Calculated properties

Task: estimate the r2SCAN molecular dynamics result for the recoil ejection of NH3 from the surface of initially bare TiN(100), then modified (added H: 8.4 per nm²) (kick along the outward normal to the group NH3 as a whole, which has 1 N-Ti bond to the surface and whose N lies 0.65 Å below the highest atom, 0.71 nm² cell at 0 K) (remark: not checked against measurements).
Answer: estimated kinetic energy of outward center-of-mass motion of escaped NH3 for a recoil of 1.574 eV 0.10 eV and estimated kinetic energy of outward center-of-mass motion of escaped NH3 for a recoil of 2.411 eV 0.89 eV